DFT results

| Formula | Space group | System | Method | Remark | Average outward movement of the atoms coordinating the defect site [angstrom] | Greatest distance moved by any host atom [angstrom] |
|---|---|---|---|---|---|---|
| NbFeBa2O6 | Amm2, no. 38 | neutral Ba vacancy (VBa), 30-atom supercell | DFT-PBE | not the ground state | 0.031 | 0.476 |